compound  space group  theory  result
Y4CNS2  P-3m1  r²SCAN  Y–N nearest-neighbor distance 2.48 Å; Y–C nearest-neighbor distance 2.50 Å; Y–S nearest-neighbor distance 2.78 Å
Sn3(P2O7)2  P21/c  r²SCAN  P–O nearest-neighbor distance 1.50 Å; Sn–O nearest-neighbor distance 2.01 Å
Cu15Zn  P4/mmm  r²SCAN  nearest-neighbour Cu–Cu distance 2.52 Å; Cu–Zn nearest-neighbor distance 2.54 Å
Ba2Pd6AgGe  C2/m  r²SCAN  Pd–Ge nearest-neighbor distance 2.44 Å; Pd–Ag nearest-neighbor distance 2.72 Å; Ba–Pd nearest-neighbor distance 3.22 Å